NiAlAsSe [R3m] was studied in GGA-PBEsol (remark: without LO-TO splitting), where its highest optical phonon frequency at Γ equals 356 cm-1.
Within GGA-PBEsol, La2CoAuC [P4/mmm] (remark: without LO-TO splitting) is found to have a highest optical phonon frequency at Γ of 767 cm-1.
Within GGA-PBEsol, Ba4Ru2SO7 [C2/m] (remark: without LO-TO splitting) is found to have a highest optical phonon frequency at Γ of 646 cm-1.
In4GaP4Sb [Imm2] was studied in GAM (remark: without LO-TO splitting), where its highest optical phonon frequency at Γ equals 318 cm-1.
Within GFN1-xTB (tight binding), intermetallic Pd8Li [I4/mmm] (remark: without LO-TO splitting) is found to have a highest optical phonon frequency at Γ of 273 cm-1.
Na2CdSTe [P3m1] was studied in PBEsol+D3 (remark: without LO-TO splitting), where its highest optical phonon frequency at Γ equals 273 cm-1.
LuFeNO [P4/mmm] was studied in HSEsol (remark: without LO-TO splitting), where its highest optical phonon frequency at Γ equals 565 cm-1.
ScAg2InS4 (scandium silver indium sulfide) [P2/m] was studied in GGA-PBEsol (remark: without LO-TO splitting), where its highest optical phonon frequency at Γ equals 381 cm-1.
Within GGA-PBEsol, BeAg2PbS4 (beryllium silver lead sulfide) [I-42m] (remark: without LO-TO splitting) is found to have a highest optical phonon frequency at Γ of 564 cm-1.
Within GGA-PBEsol, ZrGe3 (zirconium germanide) [Cmcm] (remark: without LO-TO splitting) is found to have a highest optical phonon frequency at Γ of 266 cm-1.
Within MACE-MPA-0+D3(BJ) (machine-learned potential), C12H4N4S3 [Pna2_1] (at 4.5 GPa) (remark: without LO-TO splitting) is found to have a highest optical phonon frequency at Γ of 3179 cm-1.
Within SevenNet-l3i5+D3(BJ) (machine-learned potential), COSe [R3m] (+4.5% biaxial strain in the (10-10) plane, other dimensions held) (remark: without LO-TO splitting) is found to have a highest optical phonon frequency at Γ of 2056 cm-1.
Rb2NbBr2I4 [C2/m] was studied in SevenNet-0 (machine-learned potential) (remark: without LO-TO splitting), where its highest optical phonon frequency at Γ equals 225 cm-1.
intermetallic FeCoPt4Ni4 [P4mm] was studied in PET-OMat-S (machine-learned potential) (remark: without LO-TO splitting), where its highest optical phonon frequency at Γ equals 260 cm-1.
intermetallic Fe3Pt2Pd3 [P-4m2] was studied in SevenNet-l3i5 (machine-learned potential) (remark: without LO-TO splitting), where its highest optical phonon frequency at Γ equals 213 cm-1.
intermetallic Ag3In2Sn3 [R-3m] was studied in HISS (remark: doubtful: it relaxed to a cell whose proportions differ from the given one's by over 8%; without LO-TO splitting), where its highest optical phonon frequency at Γ equals 180 cm-1.
CaMg5GaSn [C2/c] was studied in GGA-PBEsol (remark: without LO-TO splitting), where its highest optical phonon frequency at Γ equals 291 cm-1.
Zn2MoO5 (zinc molybdenum oxide) [C2] was studied in CHGNet 0.3.0 (machine-learned potential) (remark: without LO-TO splitting), where its highest optical phonon frequency at Γ equals 720 cm-1.
ordered Ba0.5Ca0.5SnO3 [P4/mmm] was studied in rigid-ion Morse (force field) (remark: without LO-TO splitting), where its highest optical phonon frequency at Γ equals 800 cm-1.
Within PET-OMat-S (machine-learned potential), Mg2Zn4Se5S [P1] (remark: without LO-TO splitting) is found to have a highest optical phonon frequency at Γ of 320 cm-1.
Within PET-OMat-S (machine-learned potential), CaMgCoGa2 [P4/mmm] (remark: without LO-TO splitting) is found to have a highest optical phonon frequency at Γ of 405 cm-1.
CaLaIrZn [Amm2] was studied in HSE (remark: without LO-TO splitting), where its highest optical phonon frequency at Γ equals 196 cm-1.
VIrRhCo [Pmmm] was studied in SevenNet-l3i5 (machine-learned potential) (remark: without LO-TO splitting), where its highest optical phonon frequency at Γ equals 242 cm-1.
Within MACE-MPA-0 (machine-learned potential), Mn4NiCu5 [P3m1] (remark: not the ground state; without LO-TO splitting) is found to have a highest optical phonon frequency at Γ of 236 cm-1.